Computed values

formula; symmetry; system; theory; remark; cell spin magnetic moment [μB]; maximum site-projected spin moment [μB]
ceria (cerium dioxide); Fm-3m; neutral oxygen vacancy defect (v_O), supercell of 24 atoms; GGA-PBE; -; 2; 0.290
indium(I) tetrafluoroborate; Pnma; neutral fluorine vacancy defect (v_F) (site 1 of 3), supercell of 24 atoms; revPBE; -; 1; 0.103
zinc-blende GaSb; F-43m; Sn substituting for Sb, 1 in 16; GGA-PBE; doubtful; 0.198; 0.009
ZnIn2S4; I41/amd; Li substituting for Zn, 1 in 4; GGA-PBE; doubtful: the moment doesn't fit the electron count, so bands are partly filled on this k-mesh; 0.875; 0.067